| Crystal | Space group | Case | Theory | Remark | Result |
|---|---|---|---|---|---|
| α-cristobalite SiO₂(101) slab with single (Q3) silanols at a coverage of 4.9 nm⁻² | - | surface O atom (bonded to Si, and to Mo of the adsorbate; 0.3 Å below the adsorbate-free surface's top heavy atom) beside the adsorbed product of the step O-Mo(NMe2)3* → O-MoH(NMe2)2* + MeN=CH2 (earlier: Mo(NMe2)4 binds at O-H and loses NMe2 as HNMe2), coverage 0.61 per nm² | r²SCAN on r²SCAN+rVV10 geometries | not fully relaxed in its magnetic state; the product may have lower forms | ground-state partial charge on O from Bader analysis -1.42 e; net Bader charge of the core-ionized oxygen atom, core-hole charge included -0.84 e |
| AlN(10-10), with one NH2 on each top Al and one H on each top N | - | band of the symmetric N-C stretch of CH3 bonded to N (mixed with the rock of CH3 bonded to N; 3 modes per cell) at the reacting site after the step N-H* + Hf(NMe2)4 → N-Hf(NMe2)3* + HNMe2, 0.9 nm² cell | r²SCAN+rVV10 | noisy force constants; the product may have lower forms | axial component of the bond's Cartesian interatomic force constant 20.1 eV/Å²; assigned motion's contribution to the vibrational band 48 % |
| Al-doped t-HfO₂ (P42/nmc) with 6.25% cation substitution, 1.56% charge-compensating and 3.12% uncompensated O vacancies per O site | - | stress-free, one quasi-random Hf30Al2O61 cell | hybrid DFT (HSE06) | the same calculation in r2SCAN+rVV10 missed its lab check; the tetragonal cell is distorted, and is tetragonal only on average | tr(ε^S)/3 (static, relative) 26.1; lowest principal clamped static permittivity ε^S 20.4; intermediate principal clamped static permittivity ε^S 27.9; highest principal component of the static clamped-strain permittivity 30.0 |
| gaseous LaI3⁺ | - | doublet, rearranged, cation of: lanthanum triiodide | ωB97X-D3(BJ) | - | ω_harm (mode 1 of 6, numbered by increasing wavenumber) 30 cm^-1; ω_harm (mode 2 of 6, numbered by increasing wavenumber) 34 cm^-1; ω_harm (mode 3 of 6, numbered by increasing wavenumber) 109 cm^-1; ω_harm (mode 4 of 6, numbered by increasing wavenumber) 150 cm^-1; ω_harm (mode 5 of 6, numbered by increasing wavenumber) 204 cm^-1; ω_harm (mode 6 of 6, numbered by increasing wavenumber) 236 cm^-1 |
| reaction CH3C(CH2)CH2* → tmm* + H* on Ru/Si-terminated CsCl-type RuSi(110) | - | tmm: trimethylenemethane | rev-vdW-DF2 | not checked against measurements | ΔE_rxn (species adsorbed separately) 0.44 eV |
| AlPd | P2₁3 | antisite palladium on the aluminum sublattice (PdAl) | PBEsol + dilute-defect thermodynamics | not checked against measurements | effective defect formation energy in the stoichiometric compound at low temperature 1.60 eV |
| the reaction SiCl2N(C(CH3)(NCH3))(CH3)* → Me-amd* + SiCl2* on Si-terminated CoSi2(111) | - | Me-amd: N,N'-dimethylacetamidinate | rev-vdW-DF2 | - | nitrogen-silicon distance in the activated complex (bond being broken) 2.47 Å; transition-state imaginary-mode wavenumber with immobile slab atoms, sign dropped 128 cm^-1; q_Bader(ads) at the TS -0.54 e; ZPE(TS) − ZPE(reactant state) -0.01 eV |
| scission of TiF₄* into TiF₃* and F* on γ-TiAl(110) terminated by Al | - | - | r²SCAN+rVV10//rev-vdW-DF2 | this method puts whole depositions too far uphill; the energy of spin polarization is rev-vdW-DF2's; the slab's lower magnetic state isn't used | ΔE_rxn (species adsorbed separately) 1.01 eV |
| InSb | - | interstitial arsenic (Asᵢ) | r²SCAN+rVV10 with HSE06 band edges + a hydrogenic model with r²SCAN's band mass | an unsure finite-size correction; a lower state may be missing; spin-orbit coupling matters here, and is left out; this method missed its lab check | (0/+) CTL above the VBM 0.36 eV; (0/+) CTL below the CBM 0.00 eV |
| gas-phase electron-impact dissociative ionization TaF₂Cl₂ + e⁻ → Cl⁺ + TaF₂Cl + 2e⁻ | - | - | B2GP-PLYP-D3(BJ)//ωB97X-D3(BJ) | not checked against measurements | thermodynamic threshold energy at 0 K 17.12 eV |
| SiH₃N(CH₃)₂* dissociation to SiH₂N(CH₃)₂* + H* at the (111) surface of molybdenum | - | - | RPBE//rev-vdW-DF2 | it probably has a faster way to split | activation energy from the adsorbed reactant 0.02 eV; energy of the activated complex relative to the reactant in the gas phase -1.15 eV |
| V_As near the interface of Al₂O₃ with cation-terminated In₀.₅Ga₀.₅As(001) | - | 1.9 Å into the In0.5Ga0.5As from interface 2, the lower cation-terminated (001) face of In0.5Ga0.5As against Al2O3, at a site bonded to 2 Ga + 2 In, Fermi level at the VBM of In0.5Ga0.5As, against grey As | hybrid DFT (HSE06) | one site in one model; the defect moves or rebonds away from this site; not checked against measurements | defect formation energy E_f for q = +3 1.27 eV; defect formation energy E_f for q = +2 1.67 eV |
| amorphous Al2O3 with 7.2 OH per nm² | - | reaction WCl5 → WCl4* + Cl*, 1.11 nm² cell | ωB97M-V//r²SCAN+rVV10 | not checked against measurements; one patch of a glass that a learned potential made; other bonds change too; the product is barely a minimum; the slab has a lower form | E(adsorbed products) − E(separated reactants) -1.97 eV |
| Al | Fm-3m | in shear on (110) along [1-10], other stresses relaxed | DFT (r2SCAN) | - | τ_true at shear strain γ = 1.4% 0.53 GPa; τ_true at shear strain γ = 3.5% 1.34 GPa; τ_true at shear strain γ = 7% 2.67 GPa; τ_true at shear strain γ = 10.5% 3.82 GPa; τ_true at shear strain γ = 14% 4.79 GPa; τ_true at shear strain γ = 17.5% 5.77 GPa |
| a free-standing (001) film of 6 cation layers cut from polar orthorhombic (Pca21) HfO2 | - | polar axis c, 1×2 cell, with 1 × (F⁻ added on the positive face and O replaced by F on the negative face) per 52 Å² cell | r²SCAN+rVV10 | the same calculation in HSE06 missed its lab check; the k-mesh can miss a band edge | ionization energy (IE) from the bulk VBM at the face with positive polarization charge 8.30 eV; bulk-based ionization potential (IP) of the negative polar face 8.54 eV |
| a free-standing (0001) film of 4 cation layers cut from wurtzite (P63mc) GaN | - | bare, faces named by its polarization as cut | r²SCAN+rVV10 | not checked against measurements; the film left that phase as it relaxed, and what it became depends on the search | average bond length of 3-fold coordinated N at the positive polar surface 1.84 Å; average Bader charge of N_3c on the P+ surface -1.63 e |
| 180° DW on (112̄0) in wurtzite-type SiC | - | the armchair inversion boundary | r²SCAN+rVV10 | - | avg. Si bond length, mid-domain 1.885 Å; ⟨d(Si)⟩ at the DW 1.875 Å; d_mean(Si) at the domain-wall-motion transition state 1.870 Å |
| amorphous oxide with a metal composition of In:Ga:Zn = 2:3:1 | - | Ga atom (bonded to 4 O; 3.03 Å from the defect) at interstitial H (charge +1; as a hydroxyl; nearest metals Ga at 2.6 Å, In at 2.6 Å, Ga at 2.7 Å, In at 2.8 Å and In at 3.0 Å) | DFT (r2SCAN) | such values missed their lab check; a learned potential made the glass | C_Q (e²qQ/h) of ⁷¹Ga 12.4 MHz; quadrupole asymmetry parameter η 0.23 |
| unpassivated clean GaSb(110) surface | - | reaction As (adatom) + Sb (top layer) → As (top layer) + Sb (adatom) (an adatom's exchange into the top layer), 1.58 nm² cell | transition-state theory on rev-vdW-DF2//r²SCAN+rVV10 | not checked against measurements; a lower path may exist | log10(k/s⁻¹) at 400 °C 8.2; log10(k/s⁻¹) at 550 °C 8.9; log10(k/s⁻¹) at 700 °C 9.4 |
| non-crystalline Ga-Zn oxide of metal composition Ga:Zn = 1:2 | - | Zn atom (bonded to 5 O; 2.32 Å from the defect) at interstitial H (charge +1; as a hydroxyl; nearest metals Zn at 2.3 Å, Zn at 2.4 Å, Ga at 2.5 Å, Zn at 2.5 Å and Zn at 2.6 Å) | HSE06 on r²SCAN geometries | such values missed their lab check; a learned potential made the glass | C_Q(⁶⁷Zn) -15.5 MHz |
| neutral I atom interacting with a neutral Os atom in vacuum | - | lowest electronic state found, relative to the separate atoms | scalar-relativistic PBE0 | not checked against measurements; lacks spin-orbit coupling, which matters here | interaction energy ΔE_int at 2 Å 0.622 eV; interaction energy ΔE_int at 2.2 Å -1.867 eV; interaction energy ΔE_int at 2.4 Å -2.553 eV |
| bixbyite In₂O₃ | Ia3̄ | vanadium atom occupying an indium lattice site, in its lowest form at each charge | DFT (r2SCAN) | the supercell may bias an open shell's anisotropy; not checked against measurements | lowest principal value of the force dipole tensor at defect charge q = +1, Fermi level at the top of the valence band (positive when it dilates the crystal) -9.8 eV; intermediate principal component of the defect elastic dipole in charge state +1, Fermi energy at the valence-band maximum, positive for a defect that expands the host -9.5 eV; largest elastic dipole eigenvalue at charge +1, Fermi energy at the valence-band maximum (positive if the lattice expands) -7.6 eV |
| Si | - | antimony substitutional neighboring interstitial nitrogen (Sb_Si–Nᵢ), charge +1, Cs symmetry, local vibrational mode: the highest of 2 | HSE06 at r²SCAN's lattice | - | harmonic vibrational frequency (64-site supercell, single k-point) 935 cm^-1 |
| H on O's site in a stack of monoclinic HfO2(010) between W(110) electrodes with 5.6 more O per nm² | - | 1.8 Å from the electrode's outer plane at interface 1, at a site bonded to 2 Hf + 2 W, 9.4×10¹³ per cm² | hybrid DFT (HSE06) | one site in one model; includes a wider rearrangement of the stack; another form of the defect shifts it differently; only its sign was checked against measurements | shift in electron barrier height (positive if the EWF increases) 0.32 eV |
| gas-phase reaction [BeF2]2 → 2 BeF2 | - | - | CCSD(T)//PBE0-D3(BJ) | not checked against measurements | enthalpy change of dissociation at 298 K 150.0 kJ/mol |
| gas-phase dissociative electron attachment e⁻ + SiF(OEt) → Si(OEt) + F⁻ | - | - | r²SCAN-D4//ωB97X-D3(BJ) | not checked against measurements | thermodynamic threshold energy at 0 K 3.11 eV |
| β-Si₃N₄(0001) passivated by 6.0 NH₂ and 6.0 NH per nm² | - | etch step (*N)2(*NH)SiF + CH2F2(g) → (*N)2SiF2 + *NH(CH2F) (CH2F2 breaking the Si-N back bond (to *NH)), 1.50 nm² cell | transition-state theory on rev-vdW-DF2//r²SCAN+rVV10 | r2SCAN+rVV10 missed its lab check on barriers | log10 of the rate per empty site in s⁻¹ for gas-phase reactant at 1 Torr crossing the barrier at 25 °C -60.6; log10 of the rate per empty site in s⁻¹ for gas-phase reactant at 1 Torr crossing the barrier at 250 °C -34.4; log10 of the rate per empty site in s⁻¹ for gas-phase reactant at 1 Torr crossing the barrier at 600 °C -20.3; log10 of the first-order rate constant in s⁻¹ for reaction of the adsorbed reactant at 25 °C -53.8; log10 of the first-order rate constant in s⁻¹ for reaction of the adsorbed reactant at 250 °C -26.4 |
| InGaZnO₄ in a low-density amorphous state at 5.53 g/cm³ | - | O atom (neighbours Zn at 1.98 Å (which has 4 O), Zn at 2.02 Å (4 O), In at 2.17 Å (5 O), In at 2.18 Å (6 O); 2.42 Å from the defect) at interstitial H (charge 0; as H on metal; nearest metals Zn at 1.8 Å, Zn at 1.8 Å, Zn at 3.4 Å, Zn at 3.4 Å and Ga at 3.5 Å) | DFT (r2SCAN) | a learned potential made the glass; this form is never the stable one in HSE06 | integrated s spin density within the atom's PAW sphere 0.005 electrons; p-projected spin density integrated over the atomic PAW sphere 0.074 electrons |
| Rh | Fm-3m | Br migration by the interstitial mechanism | r²SCAN + harmonic transition-state theory | not checked against measurements; the small cell strains the interstitial, raising its energy; the small cell strains the saddle, raising its energy; most of the impurity would be trapped at vacancies, so a measured diffusivity would be lower | common logarithm of the diffusion constant in m² s⁻¹ at 100 °C -23.1; common logarithm of the diffusion constant in m² s⁻¹ at 400 °C -15.4; common logarithm of the diffusion constant in m² s⁻¹ at 800 °C -11.8; apparent activation energy of the diffusion coefficient at 400 °C 1.29 eV; log10 D0 (D0 in m²/s, T = 400 °C) -5.7 |
| Sr in place of Hf paired with a vacancy of O at the 180° domain wall on (100) in polar orthorhombic (Pca21) HfO2 | - | with the tetragonal pattern reversed and the polar layers in register, charge 0, defect at (0, 0, 0) and (0.25, -0.25, 0.25) of the non-polar parent's cell, 3-fold O site, one defect per 51 Å² of wall, wall moving with oxygen crossing the cation plane | r²SCAN on r²SCAN+rVV10 geometries | not checked against measurements; the wall slides freely from some places; the top may be too high, as the path runs back on itself | overall DW propagation barrier across the defect site (easier direction) 1.450 eV; overall energy barrier for the domain wall to pass the defect, harder direction 1.470 eV |
| adsorbed TaBr₄ on ε-TaN(101̄1) (N termination) | - | - | optB88-vdW//rev-vdW-DF2 | the same calculation in rev-vdW-DF2 missed its lab check; some starts fell apart, so it may be short-lived | surface binding energy of the adsorbate, Eb (negative if bound) -5.45 eV; formation energy w.r.t. Ta(s) + HBr(g) + H₂(g) -8.10 eV |
| pristine Co(0001) | - | surface Co atom (bonded to 9 Co, and to Si of the adsorbate; 0.1 Å below the adsorbate-free surface's top heavy atom) beside reacted SiCl4 (split into Cl2Si (on Co) and 2 × Cl (on Co)), coverage 1.19 per nm² | r²SCAN+rVV10 | other products may be lower | minimum bond distance r_min(Co–Co) 2.36 Å; maximum bond distance r_max(Co–Co) 2.52 Å; Co–Si bond length to the adsorbate 2.14 Å |